Calculated properties

With HSE06, we obtain for BC8 Si (+1.2% [001] uniaxial strain) a strain energy Es of 1.401 meV per atom and a stress along the uniaxial loading direction (positive for tension) of 2.159 GPa. Calculations on Sr2Pt4Si3 in I-4m2 with r2SCAN yield a density of states within about 0.2 eV of the Fermi energy of 0.552 states/eV per atom. With r2SCAN, we obtain for Mg4Zn3O7 in R-3m (under 2 GPa pressure) a calculated minimum vertical band gap of 3.171 eV. With PBEsol, we obtain for V2ZrTaW4Si4 in Amm2 a lowest q = 0 optical phonon frequency ν_opt (minus sign if imaginary) of 85.69 cm^-1.